Simulation summary

2H-aluminium nitride, complex of a missing Al atom and a Ga-on-Al substitution, charge -1, spin 1, about C1 symmetry, nucleus: Al with 4 N at 1.86 to 1.89 Å, 3.8 Å from the atom with the most spin, mean of 2 alike; DD-PBE0 on HSE06 geometries (remark: the isotropic part lacks core polarization); isotropic component of the aluminum-27 hyperfine interaction -14.1 MHz; ²⁷Al anisotropic hyperfine constant b (A∥ = a + 2b) 0.64 MHz
α-aluminum(III) oxide (R$\bar{3}$c), Nb-on-Al substitution, charge +1, spin 1/2, about C1 symmetry, nucleus: Al with 6 O at 1.84 to 1.99 Å, 3.54 Å from the atom with the most spin; PBEsol on HSE06 geometries (remark: the isotropic part lacks core polarization); isotropic component of the aluminum-27 hyperfine interaction 26.1 MHz; ²⁷Al anisotropic hyperfine constant b (A∥ = a + 2b) 1.74 MHz